| Formula | Case | Method | Remark | Result |
|---|---|---|---|---|
| OH-terminated amorphous Al₂O₃ (7.2 OH nm⁻²) | reaction [C4H12NSi]* + Mo(PhEt)2 → [C4H12NSi]Mo(PhEt)* + PhEt (Mo(PhEt)2 = bis(ethylbenzene)molybdenum) at a full inhibitor layer of bis(dimethylamino)dimethylsilane (bound by SiMe2(NMe2)2 + H* → SiC4H12N* + C2H7N; 1.8 per nm²), less one molecule per cell,, lateral cell area: 1.11 nm² | rev-vdW-DF2//r2SCAN+rVV10 | not checked against measurements; from a constrained structure, not a true saddle; one patch of a glass that a learned potential made; the slab has a lower form | apparent activation energy relative to the separated reactants 1.86 eV |
| OH-terminated amorphous SiO₂ (4.1 OH nm⁻²) | reaction O-H* + HfCl4 → O-HfCl3* + HCl at a full inhibitor layer of benzotriazole (bound by benzotriazole + OH* → C6H4N3* + H2O; 2.1 per nm²), lateral cell area: 1.45 nm² | rev-vdW-DF2//r2SCAN+rVV10 | not checked against measurements; one patch of a glass that a learned potential made; the slab has a lower form | apparent activation energy relative to the separated reactants -0.10 eV; reaction barrier from the adsorbed state 0.81 eV; change in transition-state energy due to the inhibitor (inhibited − uninhibited, most favorable site on each) 0.37 eV; ΔE_r for forming the adsorbed products from the non-interacting reactants -0.15 eV; net reaction energy with reactants and products at infinite separation 0.00 eV |
| clean Mo(110) surface | reaction C3H10NSi* + H2 → C3H11NSi + H* at a full inhibitor layer of hexamethyldisilazane (bound by SiMe3(NHSiMe3) → SiC3H10N* + SiC3H9*; 1.3 per nm²), lateral cell area: 1.54 nm² | RPBE//r2SCAN+rVV10 | r2SCAN+rVV10 missed its lab check on layers' densities and losses; a barrierless path may exist; a higher saddle may lie on the way | apparent activation energy relative to the separated reactants 0.50 eV; maximum barrier from a local minimum on the reaction path 1.68 eV |
| amorphous Si₃N₄ with surface densities of 4.3 NH₂ and 4.3 NH per nm² | reaction [C2H2N3]* + Ru(EtCp)2 → EtCp* + [C2H2N3]Ru(EtCp) (Ru(EtCp)2 = bis(ethylcyclopentadienyl)ruthenium) at a full inhibitor layer of 1,2,4-triazole (bound by triazole + NH2* → C2H2N3* + NH3; 3.4 per nm²), lateral cell area: 1.16 nm² | HSE06-D3(BJ)//r2SCAN+rVV10 | not checked against measurements; from a constrained structure, not a true saddle; its edge-sharing tetrahedra may be unusually reactive; one patch of a glass that a learned potential made; the slab has a lower form | apparent activation energy relative to the separated reactants 4.45 eV; reaction barrier from the adsorbed state 5.40 eV |
| TiN(100) (clean surface) | reaction [C6H5N]H* + MoF6 → [C6H5N]MoF5* + HF at a full inhibitor layer of aniline (bound by aniline → C6H6N* + ½ H2; 4.5 per nm²), lateral cell area: 1.78 nm² | rev-vdW-DF2//r2SCAN+rVV10 | not checked against measurements; from a constrained structure, not a true saddle; the top may be a constrained point on the way into the layer | apparent activation energy relative to the separated reactants 1.00 eV |
| clean Ru(0001) surface | reaction [C4H9S]* + Ru(EtCp)(NC4H4) → EtCp* + [C4H9S]Ru(NC4H4) (Ru(EtCp)(NC4H4) = (ethylcyclopentadienyl)(pyrrolyl)ruthenium) at a full inhibitor layer of butanethiol (bound by BuSH → C4H9S* + ½ H2; 5.7 per nm²), less one molecule per cell,, lateral cell area: 1.57 nm² | optB88-vdW//r2SCAN+rVV10 | not checked against measurements; an inhibitor lifts off the surface, over an unknown barrier; includes a rearrangement of the surface; the top may be a constrained point on the way into the layer | apparent activation energy relative to the separated reactants 2.04 eV |
| amorphous HfO2 with 6.7 OH per nm² | reaction Hf(NMe2)4 → HfC8H24N4(H)* (in which the surface's O-H bond parts, with what it took from the surface in brackets; Hf(NMe2)4 = tetrakis(dimethylamido)hafnium) at a full inhibitor layer of methanesulfonic acid (bound by MeSO3H + OH* → CH3SO3* + H2O; 4.2 per nm²), 1.19 nm² cell | ωB97M-V//r2SCAN+rVV10 | not checked against measurements; one patch of a glass that a learned potential made; other bonds change too | apparent activation energy relative to the separated reactants 0.80 eV; reaction barrier from the adsorbed state 1.86 eV; change in transition-state energy due to the inhibitor (inhibited − uninhibited, most favorable site on each) 3.45 eV |
| clean W(110) surface | reaction HfCl4 → HfCl3* + Cl* at a full inhibitor layer of benzaldehyde (bound by benzaldehyde → C7H5O* + ½ H2; 2.0 per nm²), less one molecule per cell,, lateral cell area: 1.48 nm² | rev-vdW-DF2//r2SCAN+rVV10 | not checked against measurements | apparent activation energy relative to the separated reactants -2.54 eV; reaction barrier from the adsorbed state 0.09 eV; change in transition-state energy due to the inhibitor (inhibited − uninhibited, most favorable site on each) 0.08 eV; ΔE_r for forming the adsorbed products from the non-interacting reactants -2.65 eV |
| bare Cu(111) | reaction [C6H6N]* + Hf(OiPr)4 → OiPr* + [C6H6N]Hf(OiPr)3 (Hf(OiPr)4 = tetraisopropoxohafnium) at a full inhibitor layer of aniline (bound by aniline → C6H6N* + ½ H2; 5.4 per nm²), 1.48 nm² cell | optB88-vdW//r2SCAN+rVV10 | not checked against measurements; a surface atom is drawn up, over an unknown barrier; an inhibitor lifts off the surface, over an unknown barrier; an unconfirmed saddle | apparent activation energy relative to the separated reactants 0.51 eV; reaction barrier from the adsorbed state 1.62 eV |